Relaxed structures from a DFT study of these cases:
- N on O's site with added H near the interface of amorphous SiO2 on amorphous InGaZnO4
- N on O's site near the interface of amorphous SiO2 on amorphous InGaZnO4

They can include metastable forms and reference structures, such as a clean host or a free molecule. Learned potentials proposed many of the starting structures, and made any amorphous part.

A periodic cell (Ga20HIn20NO149Si35Zn20, charge +1, net moment 1 μB), relaxed in r2SCAN:
246
Lattice="11 0 0 0 11 0 0 0 26.3236" pbc="T T T"
Si 9.371 10.092 0.092
O 7.685 10.022 0.186
O 6.874 1.937 0.312
O 9.87 0.555 0.397
O 4.966 3.827 0.51
O 1.535 7.541 0.496
Zn 0.518 5.809 0.596
Ga 6.354 0.216 0.734
Zn 8.985 2.148 0.687
O 2.313 2.645 0.808
O 2.262 10.558 0.846
In 5.301 5.82 0.951
O 9.6 5.989 0.974
N 6.813 7.295 0.988
O 10.042 9.043 1.165
In 8.761 7.547 1.97
Ga 0.88 8.719 1.959
In 1.897 1.071 2.222
O 8.938 3.276 2.23
Zn 2.78 3.994 2.238
O 0.951 4.796 2.271
O 6.021 10.813 2.47
O 4.199 5.382 2.681
Zn 4.547 9.442 2.747
Ga 10.58 3.657 2.92
O 2.626 8.479 2.867
O 10.841 7.491 3.121
O 0.706 10.288 3.127
O 5.926 2.838 3.163
O 0.348 2.031 3.259
O 3.474 10.96 3.391
Zn 7.787 2.501 3.541
O 3.053 2.562 3.538
O 8.113 8.561 3.68
Ga 5.487 4.502 3.799
Zn 3.585 7.015 3.774
O 6.94 5.622 3.945
Zn 7.35 10.298 3.881
In 5.001 1.22 4.062
Zn 0.662 5.945 4.057
O 5.09 8.208 4.207
Ga 2.179 9.892 4.201
O 8.508 0.826 4.259
O 10.267 4.535 4.562
In 10.602 0.638 4.657
O 2.367 6.12 4.941
Zn 6.776 7.411 4.88
In 9.87 8.227 4.863
Ga 2.532 2.215 5.276
O 6.088 10.851 5.279
O 1.707 0.571 5.422
O 4.711 4.571 5.463
In 8.29 4.949 5.466
O 7.232 3.122 5.57
O 2.645 9.011 5.717
O 10.611 9.86 5.779
O 8.527 6.973 5.873
O 4.244 1.901 5.97
Zn 4.966 9.302 5.989
O 0.154 6.997 6.093
O 10.086 1.861 6.329
O 1.821 3.58 6.329
Ga 3.119 4.996 6.314
In 7.915 1.248 6.403
Zn 10.82 3.66 6.388
Ga 1.853 7.548 6.541
Ga 5.575 3.485 6.758
O 6.164 7.937 6.938
O 9.412 4.781 7.314
In 1.968 10.488 7.289
O 2.997 6.416 7.449
O 8.163 10.457 7.402
Ga 9.991 6.614 7.538
O 6.115 1.81 7.639
O 6.586 4.9 7.623
O 4.2 10.136 7.607
Ga 4.483 0.949 7.725
Zn 10.026 9.822 7.661
O 3.977 3.922 7.925
Ga 7.487 8.812 7.883
O 2.709 1.281 8.201
O 1.512 8.611 8.174
O 9.194 8.114 8.284
Zn 10.336 1.657 8.388
Zn 5.626 6.593 8.364
O 8.466 2.22 8.464
Ga 2.362 3.049 8.479
O 0.29 10.994 8.495
Ga 7.924 4.026 8.632
O 0.521 3.247 8.772
O 0.354 6.133 8.777
Ga 6.783 1.474 9.441
In 2.259 6.968 9.417
O 4.328 7.621 9.492
O 6.828 9.103 9.595
O 4.996 0.711 9.711
Ga 10.745 4.671 9.689
In 4.742 9.598 9.781
O 6.593 3.307 9.935
Zn 4.808 4.107 9.878
O 8.913 4.913 9.936
Zn 0.889 9.657 10.022
O 3.101 3.036 10.263
O 6.251 6.092 10.421
O 3.446 5.559 10.59
O 2.81 10.116 10.741
O 7.643 0.698 10.861
In 8.332 9.633 10.928
O 10.278 10.343 10.878
In 3.105 1.123 10.991
O 1.352 8.005 11.09
Ga 7.895 5.847 11.233
O 0.503 4.981 11.343
Ga 4.753 6.726 11.323
O 9.742 2.528 11.43
Zn 2.328 4.269 11.544
O 8.936 7.3 11.673
In 7.716 2.645 11.847
Ga 10.545 0.907 11.854
O 1.244 1.612 11.973
O 4.75 8.511 12.017
O 5.679 2.506 12.347
In 0.116 6.915 12.369
Zn 10.535 3.85 12.634
O 7.588 4.639 12.594
In 2.679 8.935 12.729
O 7.569 9.484 12.857
O 3.576 1.101 13.061
O 4.55 5.723 13.072
O 9.902 0.066 13.437
O 2.171 6.873 13.385
Si 5.082 1.528 13.534
O 2.435 4.173 13.468
Ga 5.744 9.193 13.517
Zn 8.496 7.892 13.564
O 5.91 0.131 13.653
O 10.233 5.51 13.677
O 10.389 8.402 13.709
O 1.354 10.176 13.74
Zn 7.889 0.198 13.806
In 5.928 4.214 13.898
Si 3.097 5.63 13.894
In 1.879 2.038 13.997
O 8.193 2.107 14.034
O 10.834 2.693 14.152
Si 10.827 9.898 14.153
O 6.604 7.718 14.36
O 4.065 9.197 14.491
O 5.074 2.523 14.781
Si 9.446 2.561 14.993
Si 9.739 5.469 15.217
O 8.623 6.66 15.406
O 6.341 5.279 15.542
O 3.404 5.654 15.481
O 9.074 4.039 15.557
Si 6.967 6.72 15.602
O 10.406 10.047 15.728
O 2.093 2.036 15.975
Si 4.042 9.674 16.059
O 9.716 1.566 16.235
O 10.992 5.721 16.189
O 5.394 10.54 16.256
O 7.914 10.757 16.414
O 2.747 10.531 16.463
Si 9.516 0.02 16.657
O 4.386 3.726 17.029
Si 3.572 5.097 16.998
O 6.606 7.416 17.01
Si 2.476 1.004 17.122
O 4.166 8.441 17.084
Si 6.526 0.158 17.203
O 6.321 1.757 17.349
O 2.076 4.915 17.616
Si 0.583 5.531 17.667
Si 5.22 7.484 17.848
Si 4.977 2.515 17.887
O 3.803 1.405 17.986
O 4.428 6.09 17.962
O 1.284 0.904 18.209
O 9.908 10.788 18.2
O 0.648 7.02 18.311
O 10.602 4.6 18.573
O 6.514 10.502 18.684
Si 10.942 0.711 19.052
O 10.139 2.093 19.31
O 5.718 8.046 19.294
O 5.398 3.109 19.35
O 2.693 8.133 19.636
Si 1.247 7.404 19.745
Si 10.371 3.594 19.814
Si 5.942 9.561 19.856
O 3.125 3.952 20.352
O 4.458 9.978 20.38
O 0.308 0.042 20.469
O 0.259 8.411 20.536
Si 4.71 3.843 20.592
O 1.446 6.053 20.6
O 0.657 3.571 20.785
O 9.111 4.059 20.758
O 5.218 5.364 20.853
Si 3.42 8.857 20.896
Si 1.85 4.583 21.093
O 6.882 9.642 21.165
Si 0.693 9.754 21.346
O 2.269 9.638 21.72
O 4.124 7.685 21.802
O 4.986 2.996 21.943
Si 5.091 6.42 22.062
Si 8.857 3.932 22.343
O 6.602 6.911 22.323
O 6.152 0.758 22.587
O 7.527 3.074 22.669
O 2.122 4.721 22.68
Si 6.854 10.302 22.657
O 9.016 8.048 22.794
O 10.932 9.845 22.753
Si 6.097 2.324 22.88
O 8.41 10.6 23.045
O 10.174 3.368 23.091
O 8.646 5.417 23.062
Si 7.951 6.914 23.163
O 4.55 5.606 23.409
Si 9.521 9.488 23.393
O 6.173 9.342 23.749
Si 3.039 5.161 23.915
O 5.611 2.544 24.427
Si 10.697 3.478 24.627
O 2.449 6.493 24.643
H 6.48 4.91 24.678
O 7.65 6.978 24.77
O 0.892 2.434 24.88
O 3.079 3.864 24.903
O 9.72 9.409 24.987
O 0.059 5.016 25.099
O 2.861 9.201 25.091
O 3.119 1.06 25.174
O 6.912 4.502 25.448
Si 2.388 2.499 25.511
O 9.333 3.267 25.501
In 8.906 5.39 25.511
In 6.224 8.534 25.598
Si 2.752 7.686 25.705
Si 6.022 3.105 25.871
Si 3.252 10.586 25.897
O 4.276 7.382 26.27
O 4.876 10.369 26.275

A periodic cell (Ga20HIn20NO149Si35Zn20), relaxed in r2SCAN:
246
Lattice="11 0 0 0 11 0 0 0 26.3236" pbc="T T T"
O 7.603 10.077 0.066
Si 9.273 10.122 0.08
O 9.786 0.567 0.447
O 6.699 1.938 0.433
O 1.42 7.549 0.474
Zn 8.826 2.153 0.603
O 4.621 3.789 0.569
Zn 0.427 5.771 0.566
Ga 6.252 0.194 0.715
O 2.142 2.523 0.715
O 2.131 10.429 0.792
In 5.362 5.855 0.918
O 9.53 6.014 0.977
N 6.503 7.626 1.249
O 9.875 9.057 1.196
In 8.55 7.514 1.896
Ga 0.677 8.713 1.876
Zn 3.011 3.878 1.964
H 3.122 8.797 2.129
In 1.953 0.996 2.171
O 9.057 3.228 2.191
O 1.062 4.74 2.181
O 6.22 10.756 2.494
Zn 5.809 8.8 2.617
O 4.313 5.376 2.705
Ga 10.717 3.583 2.849
O 2.606 8.323 2.799
O 10.873 7.435 3.079
O 0.745 10.184 3.136
O 6.005 2.774 3.196
O 3.532 10.867 3.207
O 0.471 1.978 3.288
O 3.162 2.525 3.42
Zn 7.867 2.475 3.468
O 8.112 8.524 3.729
Ga 5.574 4.459 3.777
Zn 3.746 6.955 3.783
Zn 0.805 5.895 3.894
In 5.049 1.067 3.955
O 7.04 5.582 3.953
Zn 7.559 10.34 3.965
Ga 2.317 9.869 4.117
O 8.628 0.88 4.29
O 5.194 8.131 4.322
O 10.413 4.484 4.506
In 10.706 0.611 4.671
In 9.95 8.168 4.804
O 2.433 6.136 4.915
Zn 6.858 7.295 5.042
Ga 2.627 2.2 5.154
O 6.202 10.836 5.289
O 1.811 0.538 5.367
O 4.794 4.57 5.45
In 8.466 4.882 5.369
O 7.322 3.133 5.602
O 2.695 8.981 5.647
O 10.574 9.836 5.764
O 4.318 1.847 5.884
O 8.643 6.9 5.887
Zn 5.068 9.303 5.973
O 0.217 6.992 6.081
O 10.184 1.843 6.343
O 1.918 3.541 6.26
Ga 3.186 4.973 6.273
In 7.994 1.259 6.41
Zn 10.929 3.639 6.357
Ga 1.923 7.517 6.485
Ga 5.672 3.494 6.729
O 6.255 7.922 6.977
In 2.037 10.469 7.234
O 9.492 4.741 7.297
O 3.046 6.382 7.424
Ga 10.028 6.605 7.491
O 8.204 10.497 7.494
Ga 4.542 0.948 7.639
O 6.169 1.814 7.624
O 4.27 10.124 7.566
O 6.622 4.898 7.668
Zn 10.076 9.813 7.651
O 4.042 3.889 7.897
Ga 7.552 8.828 7.919
O 1.602 8.604 8.136
O 2.78 1.254 8.172
O 9.25 8.108 8.283
Zn 10.411 1.646 8.373
Ga 2.435 3.022 8.441
Zn 5.701 6.584 8.396
O 8.531 2.208 8.467
O 0.367 10.977 8.464
Ga 7.992 4.015 8.604
O 0.598 3.246 8.743
O 0.39 6.145 8.76
Ga 6.838 1.45 9.421
In 2.305 6.957 9.381
O 4.37 7.619 9.488
Ga 10.798 4.67 9.649
O 6.864 9.072 9.621
O 5.051 0.695 9.688
In 4.779 9.598 9.748
Zn 4.866 4.093 9.833
O 6.652 3.285 9.928
O 8.964 4.906 9.924
Zn 0.949 9.65 9.978
O 3.156 3.026 10.241
O 6.284 6.084 10.428
O 3.49 5.55 10.568
O 2.857 10.112 10.735
O 10.326 10.332 10.838
O 7.687 0.685 10.866
In 8.383 9.617 10.922
In 3.166 1.118 10.969
O 1.396 8 11.067
Ga 7.937 5.838 11.215
O 0.549 4.971 11.315
Ga 4.779 6.721 11.319
O 9.78 2.522 11.402
Zn 2.377 4.26 11.519
O 8.966 7.3 11.656
Ga 10.585 0.899 11.809
In 7.748 2.655 11.815
O 1.285 1.598 11.947
O 4.768 8.494 12.035
O 5.714 2.504 12.346
In 0.147 6.908 12.331
Zn 10.581 3.839 12.6
O 7.617 4.641 12.584
In 2.7 8.933 12.72
O 7.586 9.464 12.842
O 3.608 1.102 13.051
O 4.571 5.715 13.072
O 9.927 0.059 13.386
O 2.192 6.865 13.377
Si 5.112 1.531 13.533
O 2.455 4.165 13.451
Ga 5.758 9.191 13.524
O 5.934 0.127 13.645
O 10.238 5.503 13.629
Zn 8.515 7.879 13.555
Zn 7.912 0.203 13.717
O 10.412 8.393 13.674
O 1.37 10.168 13.745
In 5.961 4.215 13.891
Si 3.116 5.62 13.889
In 1.903 2.025 13.976
O 8.217 2.1 13.996
O 10.858 2.687 14.128
Si 10.832 9.89 14.125
O 6.627 7.74 14.393
O 4.074 9.217 14.499
O 5.101 2.527 14.779
Si 9.466 2.55 14.959
Si 9.756 5.455 15.172
O 8.647 6.649 15.39
O 9.085 4.029 15.516
O 6.357 5.286 15.537
O 3.415 5.643 15.479
Si 6.991 6.723 15.618
O 10.349 10.028 15.683
O 2.104 2.023 15.956
O 0.031 5.69 16.119
Si 4.045 9.698 16.067
O 9.719 1.551 16.199
O 5.366 10.609 16.26
O 7.882 10.777 16.45
O 2.73 10.521 16.492
Si 9.489 0.01 16.634
Si 3.58 5.119 17.011
O 6.646 7.4 17.041
Si 2.458 1.008 17.127
O 4.385 3.742 17.067
O 4.218 8.466 17.085
Si 6.498 0.193 17.231
O 6.303 1.791 17.395
O 2.079 4.951 17.622
Si 0.564 5.517 17.623
Si 4.95 2.528 17.942
Si 5.252 7.504 17.869
O 3.775 1.416 18.001
O 4.439 6.118 17.962
O 1.249 0.942 18.199
O 9.91 10.763 18.164
O 0.552 7.009 18.264
O 10.566 4.56 18.477
O 6.452 10.531 18.709
Si 10.9 0.719 19.029
O 10.05 2.079 19.262
O 5.723 8.081 19.318
O 5.338 3.087 19.422
O 2.585 8.122 19.587
Si 10.309 3.588 19.745
Si 1.141 7.392 19.705
Si 5.854 9.61 19.89
O 4.328 9.975 20.317
O 0.251 0.044 20.445
O 3.091 3.986 20.412
O 1.337 6.034 20.547
O 0.148 8.404 20.483
O 0.62 3.526 20.674
Si 4.671 3.841 20.67
O 9.078 4.119 20.683
O 5.214 5.358 20.877
Si 3.312 8.842 20.853
Si 1.754 4.574 21.073
O 6.716 9.788 21.237
Si 0.584 9.735 21.315
O 4.03 7.676 21.736
O 2.157 9.6 21.692
O 4.921 3.003 22.031
Si 4.983 6.415 22.078
Si 8.786 3.968 22.269
O 6.459 6.948 22.416
O 7.498 3.039 22.524
O 1.901 4.713 22.668
O 10.797 9.825 22.701
Si 6.725 10.356 22.776
O 6.048 0.826 22.878
O 8.882 8.036 22.86
Si 6.072 2.426 23.002
O 10.119 3.411 22.993
O 8.515 5.409 23.026
O 8.302 10.595 23.12
Si 7.825 6.885 23.234
O 4.329 5.6 23.349
Si 9.418 9.475 23.419
O 6.047 9.329 23.799
Si 2.866 5.099 23.89
O 5.745 2.887 24.525
Si 10.534 3.427 24.564
O 2.254 6.394 24.671
O 0.71 2.353 24.807
O 2.919 3.748 24.802
O 7.552 6.929 24.841
O 2.789 9.122 25.032
O 9.72 9.436 25.001
O 2.957 0.957 25.091
O 10.873 4.919 25.154
O 9.103 3.156 25.32
Si 2.217 2.396 25.419
In 8.681 5.262 25.611
In 6.132 8.495 25.636
Si 2.646 7.615 25.671
Si 3.146 10.507 25.852
Si 5.925 3.243 26.095
O 4.158 7.283 26.203
O 6.851 4.58 26.305
O 4.756 10.375 26.285

A periodic cell (Ga20HIn20NO149Si35Zn20), relaxed in r2SCAN:
246
Lattice="11 0 0 0 11 0 0 0 26.3236" pbc="T T T"
O 6.876 4.572 0.021
Si 9.415 10.094 0.13
O 7.66 10.021 0.256
O 9.789 0.585 0.4
O 6.695 1.911 0.386
O 1.405 7.475 0.449
Zn 8.841 2.179 0.637
O 4.634 3.792 0.573
Zn 0.409 5.721 0.57
O 2.169 2.498 0.731
H 7.37 9.159 0.722
Ga 6.153 0.228 0.757
O 2.073 10.455 0.772
O 9.502 6.002 0.925
In 5.453 5.871 0.979
N 6.557 7.77 1.188
O 9.962 9.031 1.227
Zn 3.021 3.863 1.973
In 8.646 7.447 2.022
Ga 0.801 8.619 1.96
In 1.936 0.966 2.22
O 9.037 3.229 2.225
O 1.052 4.736 2.192
O 6.19 10.758 2.501
Zn 5.681 8.81 2.617
O 4.355 5.366 2.694
O 2.453 8.186 2.847
Ga 10.71 3.584 2.875
O 10.733 7.375 3.093
O 6.008 2.765 3.205
O 0.76 10.169 3.186
O 3.527 10.879 3.22
O 0.429 1.961 3.261
O 3.15 2.547 3.461
Zn 7.872 2.459 3.53
Zn 3.657 6.94 3.695
Ga 5.6 4.457 3.798
O 8.096 8.536 3.754
O 7.07 5.599 3.914
Zn 0.797 5.917 3.926
In 5.015 1.086 3.997
Ga 2.408 9.663 3.978
Zn 7.514 10.339 4.005
O 8.631 0.851 4.332
O 5.147 8.089 4.302
O 10.415 4.486 4.527
In 10.748 0.601 4.699
In 9.946 8.21 4.849
O 2.429 6.116 4.943
Zn 6.837 7.311 5.036
Ga 2.633 2.246 5.209
O 6.131 10.806 5.287
O 1.788 0.644 5.441
In 8.47 4.906 5.389
O 4.825 4.6 5.463
O 7.339 3.146 5.593
O 2.729 9.033 5.664
O 10.58 9.854 5.825
O 4.339 1.904 5.929
O 8.636 6.919 5.901
Zn 4.994 9.282 5.973
O 0.232 7.022 6.093
O 1.939 3.585 6.332
Ga 3.216 5.012 6.296
In 8.041 1.291 6.444
O 10.191 1.871 6.356
Zn 10.946 3.661 6.376
Ga 1.947 7.554 6.485
Ga 5.674 3.495 6.744
O 6.239 7.932 6.965
In 2.034 10.514 7.218
O 9.509 4.764 7.311
O 3.089 6.436 7.433
Ga 10.041 6.629 7.505
O 8.195 10.512 7.507
O 6.198 1.82 7.635
O 4.271 10.142 7.596
Ga 4.562 0.959 7.672
O 6.643 4.909 7.661
Zn 10.072 9.839 7.706
O 4.071 3.931 7.921
Ga 7.538 8.837 7.909
O 1.609 8.638 8.136
O 2.803 1.28 8.225
O 9.24 8.123 8.293
Zn 10.44 1.68 8.389
Ga 2.454 3.057 8.445
Zn 5.675 6.589 8.377
O 0.379 0.008 8.485
O 8.554 2.228 8.489
Ga 8.002 4.034 8.617
O 0.615 3.271 8.774
O 0.401 6.169 8.771
Ga 6.861 1.459 9.438
In 2.31 6.992 9.383
O 4.38 7.638 9.5
O 6.863 9.078 9.619
O 5.075 0.713 9.705
Ga 10.804 4.695 9.661
In 4.783 9.617 9.754
O 6.669 3.297 9.937
Zn 4.886 4.123 9.859
O 8.968 4.933 9.934
Zn 0.964 9.677 9.978
O 3.175 3.062 10.255
O 6.266 6.069 10.432
O 3.471 5.586 10.581
O 2.865 10.13 10.744
O 10.325 10.336 10.836
O 7.706 0.695 10.89
In 3.159 1.142 10.948
In 8.387 9.608 10.917
O 1.393 8.025 11.075
Ga 7.926 5.856 11.218
O 0.546 4.995 11.329
Ga 4.771 6.742 11.321
O 9.781 2.546 11.406
Zn 2.376 4.284 11.526
O 8.954 7.321 11.657
Ga 10.575 0.914 11.793
In 7.752 2.686 11.821
O 1.278 1.61 11.938
O 4.765 8.508 12.043
In 0.146 6.927 12.336
O 5.718 2.528 12.353
Zn 10.588 3.855 12.61
O 7.612 4.669 12.597
In 2.695 8.954 12.718
O 7.574 9.473 12.835
O 3.603 1.125 13.038
O 4.561 5.73 13.08
O 9.922 0.079 13.378
O 2.182 6.885 13.387
Si 5.104 1.55 13.529
O 2.442 4.182 13.46
Ga 5.751 9.21 13.528
O 5.926 0.145 13.643
O 10.229 5.522 13.634
Zn 8.507 7.897 13.561
Zn 7.904 0.228 13.658
O 10.404 8.412 13.672
O 1.363 10.19 13.749
In 5.949 4.233 13.895
Si 3.105 5.637 13.893
In 1.895 2.029 13.968
O 8.21 2.115 13.995
O 10.853 2.699 14.138
Si 10.824 9.911 14.119
O 6.622 7.766 14.409
O 4.061 9.231 14.5
O 5.085 2.543 14.779
Si 9.457 2.561 14.961
Si 9.745 5.469 15.175
O 8.638 6.663 15.4
O 9.077 4.041 15.52
O 6.345 5.305 15.543
O 3.403 5.662 15.486
Si 6.983 6.74 15.626
O 10.338 10.044 15.677
O 2.088 2.025 15.953
O 0.019 5.704 16.125
Si 4.031 9.707 16.067
O 9.697 1.561 16.205
O 5.353 10.617 16.257
O 2.716 10.525 16.501
O 7.872 10.77 16.47
Si 9.476 0.018 16.632
Si 3.569 5.132 17.012
Si 2.447 1.016 17.126
O 4.376 3.757 17.07
O 6.637 7.409 17.055
O 4.207 8.476 17.087
Si 6.485 0.201 17.226
O 6.298 1.801 17.377
O 2.068 4.961 17.627
Si 0.553 5.52 17.625
Si 4.946 2.534 17.926
Si 5.239 7.515 17.873
O 3.77 1.425 17.993
O 4.424 6.131 17.97
O 1.246 0.959 18.212
O 9.911 10.763 18.159
O 0.531 7.005 18.284
O 10.559 4.553 18.474
O 6.413 10.554 18.713
Si 10.893 0.717 19.029
O 10.034 2.071 19.276
O 5.699 8.098 19.326
O 5.347 3.078 19.411
O 2.56 8.141 19.598
Si 10.3 3.584 19.742
Si 1.129 7.385 19.72
Si 5.83 9.628 19.891
O 0.238 0.027 20.442
O 3.078 3.947 20.375
O 4.309 9.984 20.35
O 0.13 8.38 20.517
Si 4.658 3.83 20.645
O 1.356 6.024 20.554
O 0.608 3.52 20.675
O 9.077 4.131 20.685
O 5.172 5.358 20.842
Si 3.287 8.849 20.869
Si 1.759 4.553 21.058
O 6.713 9.818 21.229
Si 0.558 9.726 21.327
O 4.002 7.673 21.744
O 2.13 9.595 21.719
O 4.915 3.016 22.02
Si 4.961 6.409 22.048
Si 8.786 3.962 22.267
O 6.448 6.951 22.347
O 7.497 3.033 22.506
O 1.935 4.668 22.651
O 10.753 9.832 22.706
Si 6.691 10.373 22.767
O 6.03 0.844 22.892
O 8.855 8.024 22.886
Si 6.066 2.447 22.994
O 10.112 3.401 22.997
O 8.495 5.401 23.039
Si 7.78 6.874 23.213
O 8.255 10.577 23.177
O 4.347 5.594 23.34
Si 9.387 9.463 23.437
O 5.967 9.343 23.759
Si 2.883 5.072 23.878
O 5.759 2.938 24.512
Si 10.532 3.415 24.569
O 2.255 6.378 24.625
O 0.714 2.349 24.825
O 2.929 3.732 24.805
O 7.429 6.905 24.804
O 9.702 9.412 25.019
O 2.963 0.941 25.085
O 10.865 4.916 25.135
O 2.819 9.077 25.065
O 9.1 3.148 25.327
Si 2.226 2.381 25.436
In 5.849 8.369 25.498
In 8.666 5.271 25.558
Si 2.623 7.56 25.675
Si 3.111 10.495 25.87
Si 5.924 3.252 26.093
O 4.161 7.179 26.164
O 4.746 10.343 26.271

A periodic cell (Ga20HIn20NO149Si35Zn20), relaxed in r2SCAN:
246
Lattice="11 0 0 0 11 0 0 0 26.3236" pbc="T T T"
O 7.617 10.127 0.106
Si 9.296 10.118 0.122
O 9.848 0.562 0.425
O 6.772 2.017 0.435
O 1.415 7.571 0.414
O 4.72 3.843 0.581
Zn 0.486 5.814 0.572
Zn 8.911 2.121 0.702
O 2.205 2.592 0.749
Ga 6.3 0.282 0.772
O 2.143 10.562 0.777
O 9.57 6.106 0.906
In 5.339 5.882 0.974
N 6.522 7.634 1.237
O 9.896 9.072 1.235
In 8.582 7.544 1.95
Ga 0.736 8.661 1.963
Zn 2.936 3.933 2.06
In 1.936 1.025 2.231
O 9.001 3.337 2.182
O 1.023 4.801 2.209
O 6.195 10.781 2.515
Zn 5.763 8.811 2.625
O 4.264 5.374 2.719
Ga 10.675 3.647 2.879
O 2.389 8.203 2.853
O 10.685 7.415 3.088
O 0.371 2.002 3.208
O 5.962 2.791 3.212
O 0.739 10.22 3.168
O 3.504 10.919 3.271
Zn 7.837 2.537 3.499
O 3.098 2.579 3.488
Zn 3.622 6.989 3.707
O 8.025 8.554 3.749
Ga 5.537 4.476 3.809
Zn 0.753 5.981 3.949
In 5.022 1.091 4.014
O 7.007 5.602 3.951
Ga 2.375 9.685 3.97
Zn 7.541 10.386 3.983
O 8.609 0.93 4.278
O 5.114 8.136 4.307
O 10.377 4.525 4.534
In 10.714 0.645 4.669
In 9.88 8.226 4.838
O 2.396 6.146 4.955
Zn 6.797 7.322 5.04
Ga 2.613 2.252 5.234
O 6.182 10.85 5.315
In 8.423 4.921 5.414
O 1.724 0.676 5.46
O 4.776 4.602 5.479
O 7.3 3.159 5.596
O 2.666 9.065 5.666
O 10.415 9.913 5.789
O 4.313 1.894 5.937
O 8.599 6.934 5.909
Zn 5.007 9.32 5.97
O 0.196 7.074 6.092
O 10.144 1.897 6.34
O 1.909 3.599 6.347
Ga 3.175 5.03 6.304
In 7.993 1.287 6.415
Zn 10.915 3.679 6.371
Ga 1.917 7.577 6.491
Ga 5.647 3.512 6.755
O 6.221 7.954 6.971
In 2.021 10.534 7.224
O 9.49 4.785 7.318
O 3.051 6.451 7.438
Ga 10.015 6.655 7.505
O 6.173 1.845 7.638
O 4.257 10.151 7.585
O 8.132 10.57 7.599
Ga 4.55 0.967 7.692
O 6.626 4.923 7.665
Zn 10.026 9.886 7.694
O 4.048 3.944 7.935
Ga 7.514 8.859 7.923
O 2.789 1.287 8.242
O 1.595 8.658 8.152
O 9.223 8.157 8.286
Zn 10.415 1.7 8.368
Zn 5.669 6.598 8.384
O 0.352 0.026 8.471
O 8.536 2.243 8.482
Ga 2.436 3.066 8.459
Ga 7.979 4.039 8.625
O 0.598 3.28 8.782
O 0.374 6.19 8.773
Ga 6.876 1.446 9.417
In 2.293 6.995 9.389
O 4.367 7.631 9.498
O 6.844 9.04 9.642
O 5.076 0.703 9.699
Ga 10.784 4.709 9.655
In 4.772 9.61 9.752
O 6.657 3.287 9.941
Zn 4.876 4.117 9.867
O 8.95 4.932 9.941
Zn 0.947 9.668 9.963
O 3.167 3.058 10.267
O 6.248 6.051 10.443
O 3.446 5.586 10.587
O 2.855 10.124 10.736
O 10.32 10.324 10.836
O 7.699 0.683 10.884
In 3.147 1.135 10.947
In 8.379 9.601 10.915
O 1.382 8.021 11.084
Ga 7.911 5.846 11.23
O 0.529 4.991 11.327
Ga 4.755 6.731 11.323
O 9.768 2.533 11.413
Zn 2.357 4.278 11.529
O 8.946 7.306 11.665
Ga 10.567 0.902 11.793
In 7.739 2.669 11.818
O 1.268 1.601 11.941
O 4.755 8.497 12.041
In 0.138 6.914 12.341
O 5.709 2.51 12.358
Zn 10.577 3.842 12.61
O 7.604 4.651 12.603
In 2.688 8.942 12.711
O 7.57 9.464 12.836
O 3.593 1.105 13.039
O 4.551 5.713 13.082
O 9.918 0.065 13.381
O 2.174 6.87 13.393
Si 5.093 1.53 13.532
O 2.43 4.166 13.463
Ga 5.749 9.193 13.522
O 10.229 5.506 13.643
Zn 8.504 7.888 13.562
O 5.917 0.128 13.653
Zn 7.899 0.213 13.669
O 10.4 8.4 13.679
O 1.363 10.179 13.744
In 5.937 4.212 13.893
Si 3.095 5.621 13.895
In 1.887 2.013 13.973
O 8.203 2.099 14.003
O 10.847 2.686 14.141
Si 10.826 9.899 14.118
O 6.621 7.743 14.401
O 4.063 9.208 14.494
O 5.067 2.523 14.782
Si 9.451 2.545 14.965
Si 9.741 5.449 15.182
O 8.636 6.645 15.406
O 9.069 4.024 15.527
O 6.34 5.283 15.54
O 3.396 5.637 15.488
Si 6.98 6.718 15.618
O 10.361 10.036 15.682
O 2.067 1.992 15.963
O 0.012 5.676 16.139
Si 4.034 9.671 16.061
O 9.697 1.549 16.213
O 5.366 10.562 16.273
O 2.724 10.496 16.491
O 7.886 10.742 16.455
Si 9.488 0.002 16.631
Si 3.568 5.098 17.009
O 6.629 7.387 17.047
Si 2.452 0.98 17.126
O 4.382 3.727 17.063
O 4.189 8.43 17.072
Si 6.503 0.163 17.224
O 6.306 1.763 17.365
O 2.069 4.914 17.627
Si 0.56 5.492 17.633
Si 4.956 2.5 17.911
Si 5.229 7.482 17.86
O 3.78 1.392 17.981
O 4.42 6.095 17.971
O 1.272 0.892 18.234
O 9.911 10.742 18.161
O 0.562 6.981 18.283
O 10.565 4.54 18.503
O 6.464 10.523 18.716
Si 10.909 0.67 19.039
O 10.085 2.042 19.285
O 5.693 8.069 19.311
O 5.362 3.046 19.396
O 2.593 8.15 19.576
Si 1.183 7.36 19.708
Si 10.318 3.555 19.759
Si 5.857 9.594 19.88
O 4.343 9.99 20.329
O 3.079 3.828 20.402
O 1.465 5.997 20.517
O 0.175 8.322 20.536
O 0.221 10.971 20.457
Si 4.667 3.771 20.64
O 0.603 3.537 20.723
O 9.066 4.044 20.698
O 5.12 5.321 20.826
Si 3.322 8.855 20.847
Si 1.8 4.529 21.07
O 6.728 9.721 21.232
Si 0.589 9.68 21.337
O 4.05 7.683 21.721
O 2.167 9.591 21.705
O 4.977 2.966 22.007
Si 4.981 6.4 22.012
O 6.511 6.882 22.24
Si 8.813 3.871 22.284
O 7.539 2.941 22.581
O 1.996 4.708 22.657
O 10.81 9.75 22.733
Si 6.738 10.288 22.767
O 6.046 0.749 22.874
Si 6.083 2.349 22.999
O 10.156 3.351 23.009
O 8.525 5.332 23.018
O 8.9 7.958 22.967
Si 7.829 6.798 23.105
O 8.317 10.534 23.099
O 4.413 5.628 23.351
Si 9.431 9.434 23.461
O 6.102 9.23 23.792
Si 2.925 5.155 23.888
O 5.715 2.802 24.513
Si 10.625 3.364 24.565
O 2.302 6.484 24.594
O 7.371 6.79 24.732
O 0.836 2.339 24.789
O 2.976 3.842 24.849
H 6.743 6.051 24.907
O 9.697 9.4 25.039
O 3.09 1.046 25.111
O 2.857 9.194 25.064
O 10.945 4.87 25.15
O 9.217 3.059 25.358
Si 2.318 2.458 25.459
In 8.826 5.111 25.687
Si 2.665 7.672 25.66
In 6.006 8.634 25.724
Si 3.185 10.591 25.887
Si 5.958 3.268 26.043
O 6.84 4.67 26.029
O 4.182 7.294 26.17
O 4.814 10.445 26.296
